When N2 adsorbed on Si(100)-(2×1), with one OH and one H on each dimer, and every OH on the same side of the row (coverage 0.85 per nm², intact) is calculated with r2SCAN+rVV10, the shortest hydrogen bond (O-H···N, from the surface's H to the acceptor) is 2.25 Å and the largest change in N-N bond length on adsorption is 0.000 Å.

We ran HSE06 ΔSCF on r2SCAN+rVV10 geometries on an O atom (bonded to H and C, and to Zr of the surface) of intact adsorbed HCOOH on bare monoclinic ZrO2(-111) (coverage 0.75 per nm²) (remark: not checked against measurements; at best metastable, as a reacted form is lower) and found that its core-level O 1s binding-energy shift (relative to O bonded to H and C in gaseous HCOOH) is -2.20 eV.

When the reaction Ge-S + HF → Ge-F + H-S of one molecule with one Ge-S bond in amorphous GeS2 (at one 2.25 Å bond picked for a low transition state, with the attacked Ge bonded to 4 S, and the leaving S to 2 Ge at an angle of 104° to the bond) is calculated with PBE0-D3(BJ) on r2SCAN+rVV10 geometries (remark: not checked against measurements; a learned potential made the glass; other bonds change too; includes a lasting rearrangement of the glass), the energy of the molecule beside the bond before it reacts (relative to the free gas and the empty glass) is -0.02 eV.

We ran transition-state theory on r2SCAN+rVV10 on one CO molecule in porous carbon-doped oxide (SiCOH) with a methyl-to-silicon ratio of 2:3 (Si$_{27}$C$_{18}$O$_{45}$H$_{54}$ supercell) (remark: not checked against measurements; the glass is a bond-switching model; uncertain by an order of magnitude or more; a real film may be far more permeable; in some cells what the saddle joins is unconfirmed, or a lower path may be missing, or the top is approximate, as no saddle converged, or the gas only turns or shifts at the saddle) and found that its log10 of the permeability in mol/(m s Pa) (dilute gas, 25 °C, median over 5 cells) is -11.7, its log10 of the permeability in mol/(m s Pa) (dilute gas, 200 °C, median over 5 cells) is -12.1 and its log10 of the permeability in mol/(m s Pa) (dilute gas, 400 °C, median over 5 cells) is -12.3.

We ran HSE06-D3(BJ)//r2SCAN+rVV10 on tricarbonyl(trimethylenemethane)ruthenium adsorbed on a full inhibitor layer of butylphosphonic acid (bound by BuPO3H2 + OH* → PC4H10O3* + H2O; 1.4 per nm²) on OH-terminated a-WO$_3$ (4.1 OH/nm²) as a model for tungsten native oxide (surface cell area 1.46 nm²) (remark: not checked against measurements; one patch of a glass that a learned potential made) and found that its molecular adsorption energy (negative if bound) is -0.83 eV.

We ran ωB97M-V//ωB97X-D3(BJ) on the gas-phase dissociative electron attachment e⁻ + IrCl3Br → IrCl2Br⁻ + Cl (remark: not checked against measurements; a ground state's spin is unsure) and found that its thermochemical threshold energy at 0 K is -1.48 eV.

We ran transition-state theory on optB88-vdW//r2SCAN+rVV10 (no better than guessing on published processes) on the initial uptake of bis(ethylcyclopentadienyl)ruthenium after the inhibitor acetylacetone (enol) (100 Pa; a full layer wherever it stays) on bare W(110) versus methylated amorphous SiO$_2$ (a model of SiOCH), with 2.8 Si-CH$_3$ and 1.4 OH per nm² (at 10 Pa precursor) (remark: r2SCAN+rVV10 missed its lab check on sticking probabilities; first steps on ideal surfaces, not a film's selectivity; one patch of a glass that a learned potential made; the limits are for a further step that takes 1 s or no time; the slab may have a lower form; this approach missed its lab check on selectivity; uptake on SiOCH may be too high; uptake on W(110) may be too high) and found that its lower limit of log10 of the uptake rate on W(110) over that on SiOCH (150 °C) is -2.5 and its upper limit of log10 of the uptake rate on W(110) over that on SiOCH (150 °C) is 1.2.

When Ir(CO)$_2$ on Ir(111) is calculated with rev-vdW-DF2, the shortest bond from adsorbate Ir to surface Ir is 2.63 Å, the longest Ir-C bond length within the adsorbate is 1.88 Å and the C-O bond length within the adsorbate is 1.15 Å.

We ran r2SCAN ΔSCF on HSE06 geometries on a Si atom (bonded to 4 O at 1.58 to 1.80 Å; 0.0 Å from the defect's centre; 1.5 Å into the amorphous SiO2 from the interface) at a Si dangling bond (backed by three O) (charge +1; 1.5 Å into the amorphous SiO2 from the interface) in a stack of Si(001)–SiO$_2$ interface model 2 (remark: atoms' shifts narrowly missed their lab check; one small model of the interface; the frozen core made Si's shifts 12% too large in test molecules; includes this model's interface dipole) and found that its core-level Si 2p binding-energy shift (relative to the mean line inside the Si without the defect) is 4.91 eV.

When the carbon–copper complex (C$_\text{O}$–Cu$_\text{i}$) in alpha-quartz SiO$_2$ (P3$_2$21, No. 154) (C1 geometry, q = -1) is calculated with HSE06 at r2SCAN's lattice, the mean distance from C to 3 Si neighbours (for the defect's C) is 1.745 Å.

We ran r2SCAN on HSE06 geometries on carbon at an interstitial site (C$_\text{i}$) in β-Si$_3$N$_4$ (charge -1, spin 1/2, about Cs symmetry, nucleus: N with 3 Si at 1.69 to 1.78 Å, 2.48 Å from the atom with the most spin, mean of 2 alike) (remark: in a test radical the isotropic part was over 25% off the all-electron value) and found that its isotropic ¹⁴N hyperfine coupling a is 2.52 MHz and its axial ¹⁴N hyperfine coupling b (A∥ = a + 2b) is 2.28 MHz.

We ran DFT-r2SCAN on N_O in low-density a-InGaZnO$_4$ (5.53 g/cm³) (charge -1, as a nitride ion, with N bonded to Ga at 1.84 Å, Zn at 1.96 Å, Zn at 2.08 Å, In at 2.12 Å) (remark: a learned potential made the glass) and found that its highest harmonic wavenumber of the defect's atoms, with the host held is 750 cm-1 and its Bader charge of that N is -1.56 e.